1. Ag in Fm-3m, no. 225, In_Ag–Pd_Ag defect pair, 108-site supercell: r²SCAN In–Pd separation in the most stable configuration found 2.79 Å